With r²SCAN+rVV10, we obtain for a surface Ru atom (bonded to 6 Al and 4 Ru, and to Cl of the adsorbate; 0.2 Å above the adsorbate-free surface's top heavy atom; one of 4 alike) beside intact adsorbed WCl5 on clean RuAl(110) (at a coverage of 1.00/nm²) (remark: at best metastable, as a reacted form is lower) a Ru-Al bond length (min) of 2.55 Å, a longest Ru–Al bond length of 2.71 Å, a lower end of the Ru–Ru bond-length range of 3.00 Å, a largest bond length d(Ru–Ru) of 3.13 Å and a bond length between surface Ru and adsorbate Cl of 2.37 Å.